gas-phase reaction SiMe3(NMe2) → SiHMe3 + MeN=CH2
functional: ωB97M-V//PBE0-D3(BJ)
remark: not checked against measurements
one-step activation enthalpy at 298 K: 338.9 kJ mol⁻¹
Gibbs free energy of activation at 298 K and 1 bar (one step): 342 kJ mol⁻¹
Gibbs free energy of activation at 500 K and 1 bar (one step): 343 kJ mol⁻¹
Gibbs free energy of activation at 700 K and 1 bar (one step): 345 kJ mol⁻¹

a-SiO₂ slab with 4.1 surface OH per nm², reaction O-H* + PCl3 → O-PCl2* + HCl, surface cell area 1.45 nm², p = 10 Pa
functional: transition-state theory on rev-vdW-DF2//r2SCAN+rVV10
remark: not checked against measurements; one patch of a glass that a learned potential made; the slab has a lower form
activation energy from the local Arrhenius slope for gaseous product desorption at 250 °C: 0.24 eV
log10 k_des (k_des in s⁻¹) for the gaseous product at 250 °C: 12.9